Simulation summary

Calculations on Sc6Sb5Te [C2/m] with r2SCAN+rVV10 yield a volume-specific absorption cross-section σ_abs/V of a small sphere in H₂O (400–700 nm) of 12 μm²/μm³ and a volume-specific absorption cross-section σ_abs/V of a small sphere in H₂O (700–1350 nm) of 5.2 μm²/μm³.